Calculated properties

Formula, Symmetry, Method, "Energy of mixing ΔE_mix (reference states: NaAlP₂Se₆ and NaAlP₂S₆, both in space group C2) [meV atom⁻¹]"
NaAlP2SeS5, P1, r2SCAN+D3(BJ)-ATM, 3.556